First-principles data

Q: What does DFT-r2SCAN give for alpha-GaN?
A: The ε_inf is 5.42, the ionic dielectric constant is 4.47, the optical refractive index is 2.33, the optical anisotropy Δn is 0.035, the reflectance in the transparent region below the gap is 0.159 and the αe is 3.24 Å³ per formula unit.
As measured, it has an electronic permittivity of 5.4 (wurtzite) and a refractive index of 2.33.

Q: What does r²SCAN+U+rVV10 give for VO(SeO3)·H2O in P-1, No. 2?
A: The highest phonon frequency ω_max is 3698 cm-1, the frequency of the highest longitudinal optical (LO) mode at the Γ point is 3698 cm-1, the mean vibrational frequency is 672 cm-1, the first-moment Debye temperature is 1289 K, the largest phonon DOS gap is 1798 cm-1 and the phonon zero-point energy EZP is 124.9 meV atom⁻¹.

Task: estimate the r²SCAN + spin-orbit coupling result for holes in YGaTe3 in Ama2, No. 40 (remark: The undoped crystal's own electrons and holes change the coefficient by 10 μV/K or more up to 10¹⁸ per cm³ at 600 K and up to 10¹⁹ at 900 K, and the second set's often at heavier doping and lower temperature too. Those values hang on the gap, and on giving electrons and holes the same relaxation time. r2SCAN usually makes a gap too narrow. HSE06 gives these bands a gap of 0.84 eV).
Answer: thermoelectric power (TEP) at room temperature with doping of 1e+18 per cubic centimetre 400 μV/K, thermoelectric power (TEP) at room temperature with doping of 1e+19 per cubic centimetre 213 μV/K, thermoelectric power (TEP) at room temperature with doping of 1e+20 per cubic centimetre 73 μV/K and thermoelectric power (TEP) at room temperature with doping of 1e+21 per cubic centimetre 25 μV/K

Task: estimate the HSE06 + spin-orbit coupling result for SnSe2 in R-3m, No. 166.
Answer: intrinsic a-axis conductivity normalised by the relaxation time τ at 600 K 0.0026 ×10¹⁸ per Ω m s, intrinsic a-axis conductivity normalised by the relaxation time τ at 900 K 0.099 ×10¹⁸ per Ω m s, σc/τ (undoped, 600 K) 0.0019 ×10¹⁸ per Ω m s and σc/τ (undoped, 900 K) 0.071 ×10¹⁸ per Ω m s

Task: estimate the HSE06 + spin-orbit coupling result for electrons in SnV4O12 in C2 (remark: The electrons are so heavy that they may hop rather than move in bands, which the calculation assumes).
Answer: thermoelectric power (TEP) at 600 K with doping of 1e+18 per cubic centimetre -779 μV/K, thermoelectric power (TEP) at 600 K with doping of 1e+19 per cubic centimetre -581 μV/K, thermoelectric power (TEP) at 600 K with doping of 1e+20 per cubic centimetre -382 μV/K and thermoelectric power (TEP) at 600 K with doping of 1e+21 per cubic centimetre -182 μV/K

Q: What does DFT-r2SCAN give for La2O2(SO4) in C2/c, No. 15?
A: The static relative permittivity is 14.6.

Q: What does DFT-r2SCAN give for SrS2 in I4/mcm, No. 140?
A: The highest polar LO phonon frequency is 236 cm-1.

Task: estimate the r²SCAN + spin-orbit coupling result for holes in CsAuF6 in R-3 (remark: The holes are so heavy that they may hop rather than move in bands, which the calculation assumes).
Answer: thermoelectric power (TEP) at 600 K with doping of 1e+18 per cubic centimetre 818 μV/K, thermoelectric power (TEP) at 600 K with doping of 1e+19 per cubic centimetre 619 μV/K, thermoelectric power (TEP) at 600 K with doping of 1e+20 per cubic centimetre 421 μV/K and thermoelectric power (TEP) at 600 K with doping of 1e+21 per cubic centimetre 220 μV/K

Q: What does DFT-r2SCAN give for Ag2Cu2O3 in I41/amd, No. 141?
A: The highest phonon frequency ω_max is 652 cm-1, the frequency of the highest longitudinal optical (LO) mode at the Γ point is 652 cm-1, the mean vibrational frequency is 280 cm-1, the first-moment Debye temperature is 538 K, the largest phonon DOS gap is 0 cm-1 and the phonon zero-point energy EZP is 52.1 meV atom⁻¹.

Q: What does r²SCAN+rVV10 give for RhOF in Pmmn, No. 59?
A: The heat capacity per unit mass at constant volume and 298 K is 0.406 J g⁻¹ K⁻¹.

Task: estimate the DFT-r2SCAN result for Te 3d core electrons in chalcopyrite CuGaTe2 in I-42d, No. 122 (reference: NiTe2, in space group 164).
Answer: electron binding energy with the valence band edge Ev taken as zero 573.08 eV, core-electron binding energy shift (ΔCEBE) 0.46 eV, initial-state CLS -0.36 eV and final-state contribution to the CLS 0.82 eV

Q: What does r²SCAN + spin-orbit coupling give for n-type carriers in Mg2Ti3O8 in P63mc, No. 186?
A: The thermoelectric power (TEP) at 900 K with doping of 1e+18 per cubic centimetre is -841 μV/K, the thermoelectric power (TEP) at 900 K with doping of 1e+19 per cubic centimetre is -643 μV/K, the thermoelectric power (TEP) at 900 K with doping of 1e+20 per cubic centimetre is -444 μV/K and the thermoelectric power (TEP) at 900 K with doping of 1e+21 per cubic centimetre is -246 μV/K.